Simulation summary

Calculations on a neutral As vacancy (site 3 of 5) in ordered Ga0.125Al0.875As (Amm2, no. 38) (periodic cell with 64 atoms) with PBEsol yield a total spin moment m_s of the cell of 1 μB and a highest spin moment of any atom of 0.067 μB. Calculations on Ni incorporated on the Au sublattice (next to 7 In and 1 Sb) in Au3In4Sb2 (P3m1, no. 156) (1-in-12 replacement) with r2SCAN yield an average DOS within approximately ±0.4 eV of the Fermi level of 0.336 states/eV per atom. Calculations on FrInO2 (I-42d, no. 122) with PBEsol yield a θ_D from the mean sound velocity of 184.3 K. With TM, we obtain for HfZrN2O (I4mm, no. 107) (remark: doubtful) a directionally averaged hole effective mass (harmonic mean) of 0.599 mₑ.